DFT results

Formula & Space group & System & Functional & Remark & Result \\
\hline
YLa₂B₆ & No. 166 & - & DFT (PBEsol) & - & D(E) averaged from about 0.4 eV below to about 0.4 eV above EF 0.489 states/eV per atom; VRH shear modulus G 94.96 GPa; VRH-averaged elastic modulus E 231.0 GPa; highest phonon frequency at q = 0 for the cell used in the calculation 668.6 cm-1; formation energy referenced to the P6/mmm phases of YB₂ and LaB₂ 46.46 meV atom⁻¹; polycrystalline Poisson's ratio ν (Hill average) 0.216 \\
CoIrNb & No. 63 & - & DFT (r2SCAN) & - & D(E) averaged from about 0.4 eV below to about 0.4 eV above EF 0.681 states/eV per atom \\
Ru2AlGa3 & C2 & - & DFT (r2SCAN) & - & heat of formation -0.53 eV atom⁻¹ \\
Sc8P4Se3S & Fmm2 & - & hybrid DFT (HSE06) & - & heat of formation -1.85 eV atom⁻¹ \\
antiperovskite InSc₃N & - & In-site Zn, 1 out of 7 & hybrid DFT (HSE06) & - & D(E) averaged from about 0.4 eV below to about 0.4 eV above EF 0.370 states/eV per atom \\
Hf2Zr3Rh3 & Immm & (010) surface, 11.7 Å film & hybrid DFT (HSE06) & doubtful: it includes the strain energy of another functional's geometry & specific surface energy 1.37 J/m² \\
InS & - & In-site Ge in a sheet, 1 out of 18 & HSE12s & - & VBM depth below vacuum 4.68 eV \\
Mg₂CaAsSb & No. 156 & neutral vacancy on the Sb sublattice, 45-atom host supercell, chemical potentials taken from the elemental phases & optB88-vdW & doubtful: it includes the strain energy of another functional's geometry & formation energy E_f 3.10 eV \\
YZrB4 & P6/mmm & - & PET-MAD-S 1.6 (machine-learned potential) & without LO-TO splitting & highest-frequency Γ mode without LO–TO splitting 621 cm-1 \\
HgZnBeCdTe₄ & No. 82 & - & DFT (r2SCAN) & - & elastic modulus C44 29.00 GPa; highest phonon frequency at q = 0 for the cell used in the calculation 422.2 cm-1; polycrystalline Poisson's ratio ν (Hill average) 0.300; speed of sound (longitudinal, polycrystalline) 3.491 km s⁻¹; polycrystalline transverse sound velocity 1.867 km s⁻¹; θD^el 200.2 K \\
RbGeF2Cl & P21/m & (010) surface, 18.0 Å film & SG4 & - & VBM depth below vacuum 5.78 eV \\
cubic TaKO₃ & - & Ta-site Cr, 25% Cr substitution & DFT (PBEsol) & - & calculated energy separation between the highest filled and lowest empty states 0.045 eV \\
Ru₄YP₂ & No. 136 & (001) slab, 7.5-Å-thick slab & hybrid DFT (HSE06) & - & electron work function 4.17 eV \\
MoB & No. 141 & (100) slab, 4.7-Å-thick slab & DFT (r2SCAN) & - & electron work function 4.22 eV \\
Ga₃In₂As₄Sb & No. 119 & neutral As interstitial, 30-atom host supercell, chemical potentials taken from the elemental phases & DFT-LDA & doubtful: it includes the strain energy of another functional's geometry & formation energy E_f 1.94 eV \\
RuN₂ & No. 58 & Ru-site Au, 1 out of 8 & DFT (r2SCAN) & - & substitutional energy 2.46 eV \\
Ga₂InScO₆ & No. 8 & neutral vacancy on the Ga sublattice (4-fold site), 30-atom host supercell, chemical potentials taken from the elemental phases & DFT (r2SCAN) & - & formation energy E_f 9.31 eV \\
Zr5ZnSb3 & P63/mcm & - & DFT (r2SCAN) & - & D(E) averaged from about 0.4 eV below to about 0.4 eV above EF 0.479 states/eV per atom \\
Sr₂CN₂F₂ & No. 164 & - & hybrid DFT (HSE06) & - & cell volume per atom 16.9 Å3/atom \\
Zr₂HfS₄Se₂ & No. 164 & - & HISS+SOC & - & calculated max. energy gap near EF 1.460 eV; calculated energy separation between the highest filled and lowest empty states 1.460 eV \\
ZnO & Pm-3n & - & DFT (r2SCAN) & - & length of lattice vector a 5.594 angstrom \\
RuMo₂Te₄ & No. 2 & (001) slab, 14.1-Å-thick slab & DFT (r2SCAN) & - & electron affinity (EA) 4.71 eV \\
InPt₂Pd₆ & No. 71 & - & DFT (PBEsol) & - & D(E) averaged from about 0.4 eV below to about 0.4 eV above EF 1.059 states/eV per atom; VRH shear modulus G 61.88 GPa; VRH-averaged elastic modulus E 168.9 GPa; highest phonon frequency at q = 0 for the cell used in the calculation 200.7 cm-1; formation energy referenced to the I4/mmm phases of Pt₈In and Pd₈In -18.45 meV atom⁻¹; polycrystalline Poisson's ratio ν (Hill average) 0.365 \\
NbTl₂CsTe₄ & No. 121 & (100) slab, 20.5-Å-thick slab & DFT (PBEsol) & - & VBM depth below vacuum 5.17 eV \\